Compound; Case; Functional; Remark; Ground-state IAO charge of In [e]
a-HfO2/a-In2O3 stack; "In atom (bonded to 5 O at 2.12 to 2.31 Å; 2.9 Å from the defect's centre; 3.5 Å into the amorphous In2O3 from the interface) at an O vacancy with 2 N in place of 2 O beside it (charge +6; 0.7 Å into the amorphous In2O3 from the interface) in a stack"; HSE06; "one small model of the interface; includes a wider rearrangement of the stack; an unsure alignment; atoms move off their sites; the defect has rebonded away from its first site"; 1.26